Relaxed structures from a DFT study of hexafluoroacetylacetone (enol) adsorbed on fluorinated bixbyite Y2O3(111), with 3.1 bridging F per nm²

They can include metastable forms and reference structures, such as a clean host or a free molecule. Learned potentials proposed many of the starting structures, and made any amorphous part.

A slab (C5F18H2O68Y48), relaxed in r2SCAN+rVV10 with the first 43 atoms held:
141
Lattice="14.9658 0 0 -7.4829 12.9608 0 0 0 30" pbc="T T F"
F 4.047 0.017 5.001
F 12.923 3.493 5
F 5.474 9.456 5.006
F 0.049 6.609 5.212
F -1.782 9.61 5.212
F 1.732 9.696 5.212
O 3.622 6.319 5.573
O -3.82 6.661 5.574
O 0.197 12.935 5.573
O 10.936 0.109 5.799
O 9.258 3.16 5.781
O 2.113 3.43 5.799
O 5.593 3.358 5.781
O 7.597 6.435 5.781
O 9.4 9.412 5.8
Y -1.974 5.538 6.064
Y 3.67 8.479 6.064
Y -1.698 11.896 6.064
Y 3.773 2.04 6.223
Y 7.346 2.067 6.154
Y 11.31 2.242 6.223
Y 9.499 5.325 6.154
Y 5.602 5.561 6.154
Y 7.366 8.671 6.223
Y 0 8.637 6.348
Y 1.764 5.469 6.401
Y -3.626 8.694 6.401
Y 1.86 11.75 6.401
Y 0.272 2.369 6.498
Y -5.563 11.536 6.499
Y 5.291 12.004 6.497
O 1.866 0.789 6.745
O 13.347 1.215 6.743
O 7.237 10.947 6.746
O 5.519 0.789 7.097
O 11.52 4.381 7.097
O -0.263 4.499 7.071
O 5.409 7.783 7.095
O 3.713 10.479 7.072
O -3.451 10.934 7.072
O -1.658 7.551 7.281
O 1.77 7.746 7.28
O -0.112 10.617 7.281
O 7.581 2.322 8.295
O 5.7 5.232 8.296
O 9.166 5.399 8.293
O 11.045 1.95 8.455
O 3.65 2.413 8.466
O 7.752 8.586 8.455
O 2.038 5.153 8.616
O -4.045 8.62 8.612
O 1.996 12.156 8.617
O 0.265 2.136 8.725
O -5.739 11.666 8.725
O 5.487 12.098 8.721
Y 2.122 0.927 9.091
Y 13.103 1.361 9.084
Y 7.221 10.656 9.097
Y 5.638 1.347 9.189
Y 11.001 4.213 9.187
Y 5.816 7.409 9.185
Y 0.019 4.33 9.303
Y 7.485 4.324 9.344
Y -3.734 10.774 9.299
Y 3.707 10.779 9.327
Y 9.154 1.241 9.434
Y 9.321 7.303 9.44
Y 3.969 4.432 9.453
Y 1.868 7.303 9.534
Y -2.118 7.668 9.489
Y 0.244 10.957 9.51
O -1.734 9.887 9.843
O -0.245 6.486 9.885
O 1.941 9.515 9.925
O 4.051 0 10.041
O 12.955 3.478 9.983
O 5.473 9.459 9.99
O 7.203 0.1 10.193
O 11.296 6.211 10.162
O 3.928 6.681 10.171
O 5.795 3.233 10.365
O 9.287 3.405 10.367
O 7.377 6.331 10.367
O 13.218 0.877 11.309
O 7.61 10.978 11.318
O 1.686 1.044 11.35
O 9.602 0.866 11.524
O 0.301 4.14 11.537
O 3.457 4.237 11.539
O 9.436 7.859 11.514
O 3.751 11.112 11.537
O -3.967 10.656 11.57
O 1.624 7.422 11.839
O -1.879 7.819 11.832
O 0.171 10.76 11.785
Y -0.253 6.26 12.138
Y -1.897 9.952 12.068
Y -1.736 3.163 12.189
Y 5.587 9.843 12.196
Y -3.956 12.905 12.197
Y 2.104 9.615 12.274
Y 7.474 12.94 12.257
Y 7.763 0.027 12.391
Y 3.637 6.403 12.411
Y -3.788 6.59 12.408
Y 11.371 0.153 12.527
Y 9.4 3.098 12.518
Y 5.476 3.325 12.51
Y 7.613 6.578 12.518
Y 1.986 3.098 12.567
Y 9.162 9.693 12.553
O 7.396 2.212 12.839
O -2.12 5.192 12.764
O 4 8.538 12.81
O 9.374 5.287 12.879
O 5.703 5.487 12.874
O 3.846 1.924 13.014
O 11.384 2.316 13.037
O 7.271 8.678 13.046
O -1.949 12.082 13.204
F -0.034 2.018 13.384
F 5.761 11.897 13.396
F -5.723 11.971 13.386
F 2.162 12.084 13.544
F 2.067 5.111 13.625
F -4.138 8.556 13.646
O 0.773 9.662 14.359
F 0.04 7.062 14.476
C -1.475 11.7 14.476
O -0.158 12.195 14.639
C -0.429 9.396 14.719
C -1.53 10.214 14.738
H 0.476 11.439 14.655
H -2.47 9.811 15.097
F -1.885 7.57 15.348
C -0.619 7.98 15.275
F -3.646 12.233 15.271
F 5.36 0.809 15.457
C -2.33 12.454 15.52
F -0.067 7.864 16.48
F -2.081 12.052 16.768

A slab (C5F18H2O68Y48), relaxed in r2SCAN+rVV10 with the first 43 atoms held:
141
Lattice="14.9658 0 0 -7.4829 12.9608 0 0 0 30" pbc="T T F"
F 4.047 0.017 5.001
F 12.923 3.493 5
F 5.474 9.456 5.006
F 0.049 6.609 5.212
F -1.782 9.61 5.212
F 1.732 9.696 5.212
O 3.622 6.319 5.573
O -3.82 6.661 5.574
O 0.197 12.935 5.573
O 10.936 0.109 5.799
O 9.258 3.16 5.781
O 2.113 3.43 5.799
O 5.593 3.358 5.781
O 7.597 6.435 5.781
O 9.4 9.412 5.8
Y -1.974 5.538 6.064
Y 3.67 8.479 6.064
Y -1.698 11.896 6.064
Y 3.773 2.04 6.223
Y 7.346 2.067 6.154
Y 11.31 2.242 6.223
Y 9.499 5.325 6.154
Y 5.602 5.561 6.154
Y 7.366 8.671 6.223
Y 0 8.637 6.348
Y 1.764 5.469 6.401
Y -3.626 8.694 6.401
Y 1.86 11.75 6.401
Y 0.272 2.369 6.498
Y -5.563 11.536 6.499
Y 5.291 12.004 6.497
O 1.866 0.789 6.745
O 13.347 1.215 6.743
O 7.237 10.947 6.746
O 5.519 0.789 7.097
O 11.52 4.381 7.097
O -0.263 4.499 7.071
O 5.409 7.783 7.095
O 3.713 10.479 7.072
O -3.451 10.934 7.072
O -1.658 7.551 7.281
O 1.77 7.746 7.28
O -0.112 10.617 7.281
O 7.613 2.291 8.313
O 5.712 5.225 8.295
O 9.164 5.395 8.301
O 11.038 1.934 8.466
O 3.662 2.423 8.457
O 7.755 8.582 8.458
O 2.045 5.151 8.608
O -4.057 8.625 8.61
O 2.001 12.146 8.637
O 0.256 2.137 8.714
O -5.755 11.676 8.715
O 5.496 12.092 8.72
Y 2.123 0.933 9.093
Y 13.093 1.347 9.079
Y 7.236 10.649 9.091
Y 5.649 1.334 9.189
Y 10.998 4.225 9.201
Y 5.822 7.404 9.181
Y 0.023 4.332 9.276
Y -3.745 10.791 9.29
Y 3.729 10.783 9.287
Y 7.497 4.313 9.35
Y 3.98 4.423 9.447
Y 9.172 1.226 9.51
Y 1.871 7.282 9.513
Y 9.334 7.3 9.479
Y -2.143 7.684 9.512
Y 0.221 10.924 9.52
O -1.99 3.444 9.935
O -0.241 6.495 9.86
O 1.972 9.508 9.895
O -1.769 9.916 9.885
O 4.042 0.021 9.989
O 5.475 9.453 9.988
O 11.271 6.227 10.138
O 7.246 0.064 10.213
O 3.926 6.68 10.167
O 5.798 3.223 10.367
O 9.29 3.382 10.399
O 7.373 6.334 10.366
O 1.633 1.082 11.323
O 7.597 10.986 11.321
O 13.115 0.884 11.384
O 0.313 4.136 11.52
O 3.45 4.239 11.53
O -4.072 10.687 11.494
O 3.773 11.125 11.511
O 9.448 7.853 11.582
O 9.637 0.916 11.679
O 1.613 7.431 11.841
O -1.884 7.821 11.832
O 0.168 10.616 11.822
Y -1.612 3.155 12.095
Y -0.291 6.292 12.094
Y 2.152 9.619 12.136
Y -2.012 10.011 12.136
Y 5.625 9.823 12.192
Y -3.875 12.899 12.189
Y 7.479 12.943 12.258
O -2.164 5.136 12.413
Y 3.629 6.394 12.405
Y 0.079 12.861 12.412
Y 5.435 3.325 12.512
Y -3.789 6.586 12.488
Y 7.585 6.588 12.514
Y 11.311 0.005 12.609
Y 1.99 3.086 12.573
Y 9.255 3.073 12.575
Y 9.179 9.728 12.556
O 9.278 5.261 12.798
O 4.003 8.543 12.799
O -1.944 12.16 12.818
O 7.323 2.17 12.861
O 5.676 5.488 12.881
O 3.812 1.956 13.055
O 7.278 8.697 13.067
F -0.009 2.012 13.399
O 11.523 2.339 13.376
F 5.758 11.843 13.407
F -5.716 12.004 13.401
F -3.876 8.846 13.519
F 1.999 11.777 13.468
F 2.064 5.124 13.626
F -0.775 6.659 14.572
C 11.44 2.836 14.7
O 11.486 5.77 14.749
O 10.19 3.484 14.839
H 10.379 4.467 14.806
F 10.439 0.709 15.091
C 12.585 3.697 15.132
C -2.478 5.053 15.126
H -1.494 3.209 15.507
F 12.542 0.909 15.551
C 11.375 1.584 15.595
C -1.275 5.854 15.611
F -0.239 5.122 16.014
F -1.593 6.709 16.576
F 11.065 1.821 16.853

A slab (C5F18H2O68Y48), relaxed in r2SCAN+rVV10 with the first 43 atoms held:
141
Lattice="14.9658 0 0 -7.4829 12.9608 0 0 0 30" pbc="T T F"
F 4.047 0.017 5.001
F 12.923 3.493 5
F 5.474 9.456 5.006
F 0.049 6.609 5.212
F -1.782 9.61 5.212
F 1.732 9.696 5.212
O 3.622 6.319 5.573
O -3.82 6.661 5.574
O 0.197 12.935 5.573
O 10.936 0.109 5.799
O 9.258 3.16 5.781
O 2.113 3.43 5.799
O 5.593 3.358 5.781
O 7.597 6.435 5.781
O 9.4 9.412 5.8
Y -1.974 5.538 6.064
Y 3.67 8.479 6.064
Y -1.698 11.896 6.064
Y 3.773 2.04 6.223
Y 7.346 2.067 6.154
Y 11.31 2.242 6.223
Y 9.499 5.325 6.154
Y 5.602 5.561 6.154
Y 7.366 8.671 6.223
Y 0 8.637 6.348
Y 1.764 5.469 6.401
Y -3.626 8.694 6.401
Y 1.86 11.75 6.401
Y 0.272 2.369 6.498
Y -5.563 11.536 6.499
Y 5.291 12.004 6.497
O 1.866 0.789 6.745
O 13.347 1.215 6.743
O 7.237 10.947 6.746
O 5.519 0.789 7.097
O 11.52 4.381 7.097
O -0.263 4.499 7.071
O 5.409 7.783 7.095
O 3.713 10.479 7.072
O -3.451 10.934 7.072
O -1.658 7.551 7.281
O 1.77 7.746 7.28
O -0.112 10.617 7.281
O 7.589 2.3 8.307
O 5.704 5.225 8.296
O 9.16 5.386 8.297
O 11.035 1.94 8.466
O 3.65 2.42 8.457
O 7.76 8.579 8.451
O 2.034 5.155 8.618
O -4.045 8.618 8.614
O 1.992 12.153 8.623
O 0.253 2.147 8.717
O -5.741 11.665 8.72
O 5.503 12.102 8.713
Y 2.11 0.935 9.069
Y 13.099 1.364 9.088
Y 7.235 10.653 9.092
Y 5.64 1.335 9.19
Y 10.989 4.202 9.189
Y 5.824 7.403 9.183
Y 0.006 4.338 9.306
Y -3.728 10.772 9.308
Y 3.734 10.793 9.291
Y 7.484 4.309 9.352
Y 9.325 7.295 9.443
Y 9.145 1.218 9.479
Y 3.968 4.428 9.452
Y 1.869 7.293 9.524
Y -2.12 7.685 9.504
Y 0.224 10.946 9.526
O -0.241 6.498 9.891
O 1.971 9.525 9.9
O -1.74 9.9 9.883
O 4.022 0.01 9.996
O 12.946 3.48 9.989
O 5.491 9.452 9.979
O 7.197 0.07 10.217
O 11.293 6.202 10.161
O 3.93 6.684 10.167
O 5.783 3.222 10.367
O 9.282 3.382 10.389
O 7.379 6.32 10.369
O 13.193 0.875 11.318
O 1.636 1.087 11.317
O 7.614 10.985 11.323
O 0.279 4.165 11.539
O 3.443 4.251 11.539
O 9.433 7.852 11.519
O 3.82 11.134 11.477
O 9.566 0.821 11.595
O -3.999 10.667 11.562
O 1.634 7.451 11.835
O -1.891 7.814 11.814
O 0.192 10.692 11.837
Y -0.254 6.293 12.148
Y 2.194 9.665 12.141
Y -4.002 12.934 12.132
Y -1.752 3.178 12.197
Y 5.627 9.848 12.183
Y -1.923 9.958 12.177
Y 7.462 12.955 12.255
Y 3.641 6.412 12.401
Y -3.783 6.589 12.402
Y 11.368 0.139 12.546
Y 9.375 3.074 12.544
Y 5.456 3.311 12.515
Y 7.616 6.568 12.52
Y 0.223 12.929 12.451
Y 1.959 3.122 12.563
Y 9.177 9.694 12.551
O -2.109 5.207 12.798
O 4.019 8.556 12.8
O 7.368 2.196 12.855
O 9.371 5.275 12.885
O 5.697 5.479 12.876
O -2.009 12.251 12.934
O 3.794 1.944 13.035
O 11.375 2.306 13.041
O 7.283 8.673 13.052
F -0.052 2.03 13.388
F 5.763 11.893 13.405
F -5.721 12.001 13.395
F 2.202 11.784 13.463
F 2.033 5.154 13.615
F -4.069 8.597 13.596
H -1.842 12.242 13.888
O -1.269 9.806 14.396
F 0.136 7.329 14.501
O -0.07 12.408 14.818
C -0.396 9.516 15.242
C 0.673 11.713 15.53
F 9.656 0.616 15.552
C -0.365 8.017 15.598
F -1.581 7.537 15.819
C 0.558 10.342 15.83
C 1.84 12.46 16.219
F 2.945 11.709 16.333
H 1.261 9.908 16.525
F 0.419 7.698 16.621
F 1.469 12.828 17.458

A slab (C5F18H2O68Y48), relaxed in r2SCAN+rVV10 with the first 43 atoms held:
141
Lattice="14.9658 0 0 -7.4829 12.9608 0 0 0 30" pbc="T T F"
F 4.047 0.017 5.001
F 12.923 3.493 5
F 5.474 9.456 5.006
F 0.049 6.609 5.212
F -1.782 9.61 5.212
F 1.732 9.696 5.212
O 3.622 6.319 5.573
O -3.82 6.661 5.574
O 0.197 12.935 5.573
O 10.936 0.109 5.799
O 9.258 3.16 5.781
O 2.113 3.43 5.799
O 5.593 3.358 5.781
O 7.597 6.435 5.781
O 9.4 9.412 5.8
Y -1.974 5.538 6.064
Y 3.67 8.479 6.064
Y -1.698 11.896 6.064
Y 3.773 2.04 6.223
Y 7.346 2.067 6.154
Y 11.31 2.242 6.223
Y 9.499 5.325 6.154
Y 5.602 5.561 6.154
Y 7.366 8.671 6.223
Y 0 8.637 6.348
Y 1.764 5.469 6.401
Y -3.626 8.694 6.401
Y 1.86 11.75 6.401
Y 0.272 2.369 6.498
Y -5.563 11.536 6.499
Y 5.291 12.004 6.497
O 1.866 0.789 6.745
O 13.347 1.215 6.743
O 7.237 10.947 6.746
O 5.519 0.789 7.097
O 11.52 4.381 7.097
O -0.263 4.499 7.071
O 5.409 7.783 7.095
O 3.713 10.479 7.072
O -3.451 10.934 7.072
O -1.658 7.551 7.281
O 1.77 7.746 7.28
O -0.112 10.617 7.281
O 7.58 2.322 8.293
O 5.71 5.23 8.287
O 9.16 5.396 8.289
O 7.745 8.596 8.446
O 11.051 1.954 8.455
O 3.651 2.403 8.452
O 2.028 5.135 8.609
O -4.042 8.623 8.613
O 2.013 12.143 8.617
O 0.25 2.154 8.73
O -5.742 11.66 8.73
O 5.491 12.106 8.726
Y 2.12 0.93 9.112
Y 13.103 1.362 9.076
Y 7.23 10.662 9.096
Y 5.64 1.322 9.187
Y 10.984 4.212 9.181
Y 5.809 7.412 9.181
Y 0.019 4.347 9.332
Y 7.474 4.316 9.348
Y -3.724 10.783 9.327
Y 3.722 10.797 9.321
Y 9.15 1.23 9.434
Y 3.975 4.403 9.425
Y 9.301 7.312 9.401
Y 1.88 7.246 9.499
Y -2.13 7.695 9.502
Y 0.262 10.946 9.516
O -0.256 6.514 9.888
O 1.983 9.467 9.884
O -1.706 9.915 9.909
O 12.948 3.492 10.007
O 5.469 9.475 10
O -3.45 12.955 10.004
O 3.945 6.655 10.132
O 7.227 0.067 10.16
O 11.268 6.209 10.163
O 5.788 3.212 10.361
O 9.278 3.412 10.364
O 7.375 6.34 10.351
O 13.215 0.901 11.326
O 1.654 1.091 11.342
O 7.602 10.986 11.325
O 9.594 0.885 11.503
O 3.412 4.206 11.482
O 9.384 7.901 11.477
O 0.243 4.214 11.617
O -3.981 10.607 11.575
O 3.692 11.11 11.587
O 1.676 7.305 11.811
O -1.991 7.805 11.804
O 0.306 10.697 11.838
Y -1.7 3.054 12.141
Y 2.166 9.492 12.122
Y -0.281 6.398 12.189
Y 5.598 9.865 12.208
Y -1.822 10.035 12.153
Y -3.841 12.874 12.211
Y 11.035 6.713 12.338
Y -7.462 12.949 12.263
Y 7.628 0 12.411
Y 3.717 6.342 12.382
Y 9.376 3.085 12.507
Y 5.456 3.291 12.513
Y 7.587 6.592 12.503
Y 11.281 0.171 12.58
Y 1.993 3.107 12.624
Y 9.147 9.739 12.555
O 5.738 5.45 12.833
O 4.048 8.489 12.77
O -1.888 12.169 12.798
O 7.378 2.221 12.855
O -2.297 5.165 12.928
O 9.349 5.309 12.865
O 11.397 2.354 13.042
O 3.819 1.937 13.054
O 7.26 8.692 13.058
F -0.058 1.996 13.396
F 5.742 11.911 13.39
F -5.694 11.977 13.405
F -4.22 8.542 13.689
F 2.612 4.978 13.827
F 1.976 12.532 13.764
H -2.262 5.03 13.883
O -0.093 8.219 13.85
O -0.03 5.413 14.359
F 1.988 9.976 14.685
C 0.502 8.197 14.967
F -0.055 10.49 15.243
C 0.637 5.785 15.34
C 0.909 9.592 15.452
F 1.188 3.485 15.652
C 0.918 7.109 15.719
C 1.117 4.666 16.286
H 1.472 7.285 16.629
F 1.293 9.664 16.718
F 2.307 4.924 16.83
F 0.228 4.522 17.289

A slab (C5F18H2O68Y48), relaxed in r2SCAN+rVV10 with the first 43 atoms held:
141
Lattice="14.9658 0 0 -7.4829 12.9608 0 0 0 30" pbc="T T F"
F 4.047 0.017 5.001
F 12.923 3.493 5
F 5.474 9.456 5.006
F 0.049 6.609 5.212
F -1.782 9.61 5.212
F 1.732 9.696 5.212
O 3.622 6.319 5.573
O -3.82 6.661 5.574
O 0.197 12.935 5.573
O 10.936 0.109 5.799
O 9.258 3.16 5.781
O 2.113 3.43 5.799
O 5.593 3.358 5.781
O 7.597 6.435 5.781
O 9.4 9.412 5.8
Y -1.974 5.538 6.064
Y 3.67 8.479 6.064
Y -1.698 11.896 6.064
Y 3.773 2.04 6.223
Y 7.346 2.067 6.154
Y 11.31 2.242 6.223
Y 9.499 5.325 6.154
Y 5.602 5.561 6.154
Y 7.366 8.671 6.223
Y 0 8.637 6.348
Y 1.764 5.469 6.401
Y -3.626 8.694 6.401
Y 1.86 11.75 6.401
Y 0.272 2.369 6.498
Y -5.563 11.536 6.499
Y 5.291 12.004 6.497
O 1.866 0.789 6.745
O 13.347 1.215 6.743
O 7.237 10.947 6.746
O 5.519 0.789 7.097
O 11.52 4.381 7.097
O -0.263 4.499 7.071
O 5.409 7.783 7.095
O 3.713 10.479 7.072
O -3.451 10.934 7.072
O -1.658 7.551 7.281
O 1.77 7.746 7.28
O -0.112 10.617 7.281
O 7.577 2.325 8.289
O 5.705 5.232 8.293
O 9.158 5.396 8.288
O 11.056 1.951 8.447
O 3.652 2.409 8.455
O 7.74 8.593 8.452
O 2.028 5.142 8.617
O -4.049 8.633 8.61
O 2.006 12.146 8.614
O 0.258 2.147 8.726
O -5.739 11.662 8.731
O 5.488 12.099 8.729
Y 2.114 0.928 9.077
Y 13.103 1.364 9.095
Y 7.23 10.656 9.111
Y 5.641 1.338 9.181
Y 10.998 4.22 9.182
Y 5.809 7.412 9.186
Y 0.007 4.334 9.32
Y 7.485 4.326 9.348
Y -3.726 10.766 9.333
Y 3.719 10.791 9.326
Y 9.166 1.246 9.401
Y 3.974 4.418 9.435
Y 9.31 7.313 9.425
Y 1.867 7.257 9.516
Y -2.147 7.705 9.499
Y 0.247 10.953 9.502
O -0.275 6.505 9.884
O 1.958 9.477 9.909
O -1.712 9.921 9.889
O -2.01 3.482 10
O 5.463 9.466 10.004
O -3.448 12.958 10.008
O 11.274 6.212 10.132
O 7.228 0.093 10.164
O 3.929 6.664 10.159
O 5.799 3.216 10.364
O 9.287 3.4 10.351
O 7.371 6.338 10.361
O 13.197 0.88 11.324
O 1.658 1.062 11.326
O 7.602 10.979 11.342
O 9.634 0.878 11.478
O 3.454 4.206 11.504
O 9.42 7.899 11.482
O 0.293 4.204 11.586
O -3.954 10.639 11.618
O 3.695 11.101 11.575
O 1.628 7.345 11.839
O -1.994 7.852 11.811
O 0.272 10.777 11.806
Y -0.345 6.334 12.122
Y -3.987 12.902 12.142
Y -1.737 3.176 12.207
Y 2.121 9.519 12.153
Y 5.588 9.846 12.21
Y -1.801 10 12.19
Y 7.779 0.043 12.338
Y 7.463 12.944 12.262
Y 3.669 6.352 12.411
Y 11.117 6.565 12.381
Y 9.399 3.09 12.503
Y 5.468 3.295 12.507
Y 7.605 6.586 12.512
Y 11.345 0.166 12.555
Y 1.992 3.102 12.58
Y 9.178 9.677 12.625
O -2.155 5.206 12.769
O 9.334 5.261 12.833
O 4 8.507 12.798
O 7.407 2.205 12.865
O 5.718 5.457 12.855
O -1.86 12.362 12.929
O 3.825 1.91 13.043
O 11.381 2.323 13.058
O 7.252 8.681 13.054
F -0.038 2.028 13.39
F 5.738 11.899 13.404
F -5.725 12.011 13.395
F 2.026 12.337 13.688
F 2.378 4.982 13.762
F -4.476 8.204 13.827
O -0.331 8.927 13.858
H -1.995 12.399 13.883
O -2.788 10.283 14.359
F 0.152 6.247 14.687
C -0.654 8.421 14.972
F 1.609 7.759 15.265
C -2.809 9.516 15.337
C 0.348 7.371 15.461
F -5.08 10.185 15.631
C -1.807 8.606 15.72
C -4.024 9.661 16.275
H -1.937 8.036 16.627
F 0.207 6.996 16.724
F -4.396 8.502 16.821
F -3.713 10.507 17.277
